crystal & system & method & remark & stable charge state at the VBM of Si$_{0.75}$Ge$_{0.25}$ [e] & stable charge q at the Si$_{0.75}$Ge$_{0.25}$ conduction-band edge Fermi level position [e] \\
\hline
a Si dangling bond (backed by two Si and one Ge) near the interface of nitrided SiO2 on Si0.75Ge0.25(110) strained to Si & 1.0 Å into the Si0.75Ge0.25 from interface 2 & HISS & one site in one model; shallow levels aren't counted & 0.00 & -1 \\